## FrY₃F₁₀ (Fm-3m, #225)
r2SCAN shifted to the HSE06 gap + spin-orbit coupling results
photon energy hν at the 10 per micron onset of direct absorption: 9.96 eV
α_dir(589 nm): 0.00 per μm
ideal solar cell efficiency for a 0.5 μm thick absorber with direct absorption only: 0.0 %

## Ca₂NiCuSn₄ (Amm2, #38)
r²SCAN results
wavelength at the reflectance minimum: 520 nm
reflectance at the local minimum of the reflection spectrum: 46 %